{"formula": "monoclinic HfO2(001) hydroxylated to 7.6 bridging OH/nm²", "case": "reaction O-Zr(NMe2)3* + H2O → O-Zr(NMe2)2(OH)* + HNMe2 (co-reactant's ligand exchange; following O-H* + Zr(NMe2)4 → O-Zr(NMe2)3* + HNMe2; the grafted Zr is bonded to two O and one OH of the surface), 1.06 nm² cell", "xc": "RPBE//r2SCAN+rVV10", "remark": "r2SCAN+rVV10 missed its lab check on barriers; a higher saddle may lie on the way; a lower path may exist; the barrier may be largely the molecule's release from another site", "E_a (from the adsorbed state) [eV]": 0.92, "energy of the activated complex with the isolated reactants taken as zero [eV]": 0.82, "reverse barrier height measured from the adsorbed product state [eV]": 1.06}
{"formula": "bare Ge(111), with adatoms and rest atoms (2×2)", "case": "etch step CH3Cl(g) → CH3 (on 1 Ge) + Cl (on 1 Ge) (CH3Cl breaking its C-Cl bond), 1.66 nm² cell", "xc": "rev-vdW-DF2//r2SCAN+rVV10", "remark": "not checked against measurements", "energy barrier from the adsorbed reactants to the transition state [eV]": 0.72, "transition-state energy minus the sum of the isolated reactant energies [eV]": 0.37, "E_a (reverse) [eV]": 2.09, "overall E_a (max. rise from any state to a later state) [eV]": 0.72}
{"formula": "InAs(111)B-2×2 free of foreign adsorbates", "case": "reaction Al(CH3)3(g) → Al(CH3)2* + CH3* (dissociative adsorption) at two atoms of one trimer (bare As and bare As), 1.92 nm² cell", "xc": "HSE06-D3(BJ)//r2SCAN+rVV10", "remark": "r2SCAN+rVV10 missed its lab check on barriers", "activation barrier from the adsorbed state [eV]": 1.42, "ΔE‡ measured from the infinitely separated reactants [eV]": 0.52, "energetic span of the reaction path (largest rise from any state to a later one) [eV]": 1.42}
{"formula": "Si(111), with one H on each top Si atom", "case": "etch step Cl2(g) → Cl (on a further Si) + Cl (on a further Si), with the surface's Si-Si and Si-Si parted, and Si-H formed (the first reaction of Cl2 near the Si-Si back bond of (*Si)SiCl3; once the site has reacted with 2 HCl), 1.15 nm² cell", "xc": "rev-vdW-DF2//r2SCAN+rVV10", "remark": "r2SCAN+rVV10 missed its lab check on barriers; another bond may react more easily", "intrinsic activation energy (relative to the adsorbed reactant) [eV]": 0.60, "relative energy of the transition state, with the separated reactants as zero [eV]": 0.35, "E_b,rev [eV]": 1.16, "effective barrier, defined as the largest rise from any state to a later state [eV]": 0.60}